NiAuIn2 in P2/m, -1.5% biaxial strain in the (100) plane
functional: PBEsol
near-Fermi-level density of states (DOS, window half-width ≈ 0.4 eV): 0.387 states/eV per atom
average in-plane stress (σ_xx + σ_yy)/2 (tensile > 0): -1.783 GPa